Simulation summary

The reaction N-H* + AlMe2(OiPr) → N-AlMe(OiPr)* + CH4 (first ligand exchange) on (NH₂ + H)/Si(100)-(2×1) at one pair per dimer with all NH₂ along the same edge of the row (simulation cell of area 1.18 nm²) was studied in HSE06-D3(BJ)//r2SCAN+rVV10 with a CCSD(T) cluster correction (remark: not checked against measurements), where its adsorption energy before reaction (negative if bound) equals -1.66 eV, its reaction energy (from the separated reactants to the separated products) equals -1.49 eV, its reaction energy (from the separated reactants to the adsorbed products, before desorption) equals -1.70 eV and its desorption energy of the gaseous product equals 0.20 eV.
The reaction O-InMe2* + O3 → O-InMe(CH2-OOOH)* (oxidant's insertion; following O-H* + InMe3 → O-InMe2* + CH4; the grafted In is bonded to one O and one OH of the surface) on hydroxylated (101) surface of α-cristobalite SiO₂, 4.9 OH nm⁻², all single silanols (surface supercell of 1.63 nm²) was studied in rev-vdW-DF2//r2SCAN+rVV10 (remark: not checked against measurements; an electron probably moves on adsorption; the surface has already gained unpaired spins), where its adsorption energy before reaction (negative if bound) equals -0.32 eV.